r2SCAN+U predicts that CuCoO₂ delafossite has an electron Frohlich coupling of 0.197, an electron polaron binding of 15 meV, an electron polaron mass of 0.87 m_e and a mean longitudinal polar phonon of 78 meV.

r2SCAN gives MgCd₂S₃ [No. 36] an electron Frohlich coupling of 0.752, an electron polaron binding of 30 meV, an electron polaron mass of 0.25 m_e, a hole Frohlich coupling of 1.80, a hole polaron binding of 72 meV and a hole polaron mass of 2.1 m_e.

r2SCAN predicts that K₂PtH₆ [No. 225] has an electron Frohlich coupling of 3.20, an electron polaron binding of 103 meV, an electron polaron mass of 1.1 m_e and a mean longitudinal polar phonon of 31 meV.

r2SCAN predicts that Zn₂(BO₃)(OH) [No. 4] has an electron Frohlich coupling of 2.07, an electron polaron binding of 126 meV, an electron polaron mass of 0.70 m_e, a hole Frohlich coupling of 5.52 and a mean longitudinal polar phonon of 59 meV.